First-principles data

Within PBEsol, NiLi6 [C2/m] is found to have a DOS within ~0.4 eV of EF of 0.454 states/eV per atom.

Within HSE06, a neutral C interstitial in YPt2B2C [I4/mmm] (30-atom cell) is found to have a DOS within ~0.4 eV of EF of 0.191 states/eV per atom.